At the r²SCAN+rVV10 level, Se85Sb15 glass (remark: a learned potential made the glass) shows a material density of 4.580 g/cm³, an E of 13.5 GPa, an average bond distance of 2.482 Å and a formation energy relative to the pure elements of 0.00193 eV per atom.
At the DFT-r2SCAN level, Si0.81Ca0.19O1.41N0.27 glass (remark: a learned potential made the glass) shows a static relative permittivity of 6.24.
According to r²SCAN+rVV10, Y0.37Al0.35Si0.28O1.41N0.16 glass (remark: a learned potential made the glass) has a material density of 3.800 g/cm³, an E of 116 GPa, a mean coordination of the cations of 4.97, an average bond distance of 2.012 Å and a formation energy relative to the pure elements of -3.18 eV per atom.
According to DFT-r2SCAN, non-crystalline Fe71P16Ni13 (remark: a learned potential made the glass) has a material density of 7.345 g/cm³, a mean coordination number of 12.3, an average bond distance of 2.554 Å and a formation energy relative to the pure elements of -0.0861 eV per atom.